## Ni_2 on single-layer MoSe2, most stable three-dimensional or standing geometry
r2SCAN+rVV10 results
shortest Ni-Ni distance in the cluster: 2.17 Å
d_min(Se_surf): 2.27 Å
Bader charge transfer from the cluster to the support (positive when the cluster loses electrons): 0.17 e
net spin magnetisation of the cluster by Hirshfeld partitioning: 2.0 μB
cluster adhesion energy referenced to the unrelaxed gas-phase cluster in its supported shape (positive means bound): 2.56 eV

## β-trisilicon tetranitride, carbon substituting for silicon (C_Si), charge -3, spin 1/2, about C1 symmetry, nucleus: Si with 4 N at 1.72 to 1.77 Å, 2.92 Å from the atom with the most spin
r2SCAN on HSE06 geometries results
remark: this charge is never the stable one; the isotropic part lacks core polarization
²⁹Si Fermi contact term: -26.2 MHz
anisotropic part b of the silicon-29 hyperfine interaction (where A∥ = a + 2b): -2.47 MHz

## amorphous In-Ga oxide (In:Ga = 3:1), O atom (bonded to 1 In and 2 Ga; 2.77 Å from the defect) at interstitial H (charge -1; as a hydroxyl; nearest metals In at 2.6 Å, Ga at 2.8 Å, Ga at 2.8 Å, In at 2.9 Å and Ga at 3.0 Å)
LAK on r2SCAN geometries results
remark: such values missed their lab check; a learned potential made the glass; it may ionize in a larger cell; metals trap two of the electrons, and in HSE06 such forms are almost never as stable as charge +1
¹⁷O quadrupolar coupling constant C_Q: 3.25 MHz

## tetragonal Ge1 Si3 in No. 115, gold substituting for germanium (Au_Ge), alloy with ordered site occupancies, growth conditions best suited to forming the defect, μ_Au − μ_Au(elemental) = -0.02 eV, μ_Ge − μ_Ge(elemental) = 0 eV
r2SCAN with HSE06 band edges results
remark: not checked against measurements
formation energy E_f of the defect with charge +1 for a Fermi level at the top of the valence band: 1.29 eV
formation energy E_f of the defect with charge 0 for a Fermi level at the top of the valence band: 1.61 eV
formation energy E_f of the defect with charge -1 for a Fermi level at the top of the valence band: 2.23 eV
E_form (EF at midgap): 1.61 eV

## clean W(110) surface, reaction Hf(NEtMe)4 → C12H31HfN4* + H* (by C-H scission; Hf(NEtMe)4 = tetrakis(ethylmethylamido)hafnium) at a full inhibitor layer of pyridine (bound by pyridine → C5H4N* + ½ H2; 4.7 per nm²), 1.48 nm² of surface per supercell
optB88-vdW//r2SCAN+rVV10 results
remark: not checked against measurements; the inhibitors move aside, over an unknown barrier
ΔE, separated reactants → adsorbed products: 0.55 eV

## the gas-phase reaction Al(CF3)3 → Al(CF3)2 + CF3
a collision-limit estimate on ωB97M-V//PBE0-D3(BJ) results
remark: not checked against measurements
upper-bound log10 k(p→∞) at 200 °C, with k in s⁻¹: -15.9
upper-bound log10 k(p→∞) at 300 °C, with k in s⁻¹: -9.7
upper-bound log10 k(p→∞) at 400 °C, with k in s⁻¹: -5.3

## hexagonal gallium(III) nitride in No. 186, four-layer cubic inclusion on (0001), for the pair of bounding faces
HSE06 on r2SCAN geometries results
electron potential-energy step across the fault, towards the cation face: -0.409 eV

## an adlayer of CH3C on Al/Sc-terminated Al3Sc(111), 1.16 nm² cell
RPBE//rev-vdW-DF2 results
remark: not checked against measurements
mean energy of formation per adsorbate from CH4(g) and H2(g) at 0.9 per nm²: 2.73 eV
mean energy of formation per adsorbate from CH4(g) and H2(g) at 2.6 per nm²: 2.65 eV
mean energy of formation per adsorbate from CH4(g) and H2(g) at 3.4 per nm²: 2.63 eV
mean energy of formation per adsorbate from CH4(g) and H2(g) at 6.9 per nm²: 2.70 eV